formula & space group & case & functional & remark & result \\
\hline
Hf4ZnN2 & Cmcm, no. 63 & - & r²SCAN & - & crystal density 12.88 g cm⁻³; E_compound − E_competing phases 10 meV atom⁻¹; cohesive energy 6.45 eV per atom; Fermi-level density of states 0.26 per eV per atom \\
Ce6SiO12 & R-3, no. 148 & - & r²SCAN & the magnetic order is undecided & magnetization M 0.21 μB/atom \\
filled skutterudite KRu4Sb12 & - & (100) facet & r²SCAN & - & surface formation energy 0.75 J m-2 \\
monoclinic SrBiO3 & - & - & HSE & - & calculated minimum direct energy gap 2.02 eV \\
Sc4Nb2C5 & P-3m1, no. 164 & - & r²SCAN & - & K0 156 GPa \\
lithium nitridoborate (Li3BN2) & P2_1/c, no. 14 & - & r²SCAN & - & calculated band gap 4.01 eV \\
Cs15NaPd8I16Cl32 & C2, no. 5 & (11-1) facet & r²SCAN & - & surface formation energy 0.12 J m-2 \\
Ga2ZrSe4 & R3m, no. 160 & - & HSE & - & atomic volume 27.9 Å3/atom \\